Simulation summary

Tl2Sr2O5 in Cmc21, orthorhombic / HSE06 hybrid DFT / computed least direct gap 2.57 eV
WNiB in Pnma, orthorhombic, gap: HSE06, wavelength: 365, period: 100, width: 30, height: 150 / PBEsol, with independent particles / film's refractive index n at 365 nm 3.06 / film's extinction coefficient k at 365 nm 2.96
KMgInS3 in Cmcm, orthorhombic / vdW-DF3-opt2 / formation energy -1.1 eV/atom
NH4Na2Tl3Be2InAlF14 in P1, triclinic / r2SCAN+rVV10 / shear modulus 13 GPa / Young's modulus 35 GPa
SiTe (silicon monotelluride) in Cmc21, orthorhombic / HSE06 with spin-orbit coupling where it matters, averaged at 300 K, over all directions / mean hole mass in HSE06 0.61 mₑ
Ba3Ag in Pnma, orthorhombic / r2SCAN meta-GGA / density 4.30 g/cm³ / cohesive energy 2.38 eV/atom / states at Fermi level 0.84 per eV per atom
LiSrO(112) slab in P4/nmm, tetragonal / r2SCAN meta-GGA (remark: perhaps lowered by a distortion) / surface energy 0.6 J/m2
K3Sr2P in P4/nmm, tetragonal / r2SCAN meta-GGA / magnetic moment 0.0 μB/atom
BeSiP2 in I-42d, (110) surface / r2SCAN meta-GGA / surface energy 1.2 J/m2
α-magnesium bismuthide in P-3m1, trigonal / HSE06 hybrid DFT (remark: without spin-orbit coupling) / computed band gap 0.2 eV [experimental value: Mg3Bi2 (amorphous): optical gap 0.26 eV (film, 85 K, as deposited, unannealed, optical absorption)]
AlAs in Pbam / r2SCAN meta-GGA / magnetic moment 0.0 μB/atom
wurtzite magnesia / r2SCAN meta-GGA / density 2.84 g/cm³ / energy above competing phases 114 meV/atom / cohesive energy 5.13 eV/atom [experimental value: MgO (Fm-3m): cohesive energy 1000 kJ/mol, or 5.182 eV per atom (enthalpy of atomization); MgO (periclase, Fm-3m): density 3581 kg/m³ (X-ray density)]